First-principles data

NaLiH4N2 in Fdd2 by PBE+D3(BJ) (remark: doubtful: it includes the strain energy of another functional's geometry) -> formation energy -0.48 eV per atom